crystal; symmetry; system; theory; remark; ¹¹⁹Sn isotropic hyperfine parameter [MHz]; axial hyperfine parameter b(¹¹⁹Sn) in A∥ = a + 2b [MHz]
rutile SnO₂; P4₂/mnm, no. 136; Mg at the Sn position (Mg(Sn)), charge -1, spin 1/2, about Cs symmetry, nucleus: Sn with 6 O at 2.01 to 2.14 Å, 2.14 Å from the atom with the most spin; DD-PBE0 on HSE06 geometries; the isotropic part lacks core polarization; 137; 5.51